freestanding (111)-oriented cubic Fm-3m ZrO2 thin film with a thickness of 5 cation layers, after adsorption of 2 H2O per 45 Å² on each of the two surfaces by r2SCAN+rVV10 (remark: not checked against measurements; the film left that phase as it relaxed, and what it became depends on the search; sensitive to the arrangement of H) → interlayer relaxation between cation layers 1 and 2 relative to the bulk (numbered from the surface with the higher vacuum level) 5.8 %, interlayer relaxation between cation layers 2 and 3 relative to the bulk (numbered from the surface with the higher vacuum level) 3.4 %, interlayer relaxation between cation layers 3 and 4 relative to the bulk (numbered from the surface with the higher vacuum level) 2.8 %, interlayer relaxation between cation layers 4 and 5 relative to the bulk (numbered from the surface with the higher vacuum level) 3.5 %
a free-standing (111) film of 5 cation layers cut from rhombohedral (R3) HfO2, indexed on a 5.1 × 5.1 × 5.1 Å cell, in-plane lattice relaxed, with areas as cut, bare, faces named by its polarization as cut by r2SCAN+rVV10 (remark: this method missed its lab check; the film left that phase as it relaxed, and what it became depends on the search) → deviation of the cation interplanar spacing d_1,2 from its bulk value (planes indexed from the surface with positive polarization charge) -1.1 %, deviation of the cation interplanar spacing d_2,3 from its bulk value (planes indexed from the surface with positive polarization charge) -0.7 %, deviation of the cation interplanar spacing d_3,4 from its bulk value (planes indexed from the surface with positive polarization charge) -0.7 %, deviation of the cation interplanar spacing d_4,5 from its bulk value (planes indexed from the surface with positive polarization charge) -1.1 %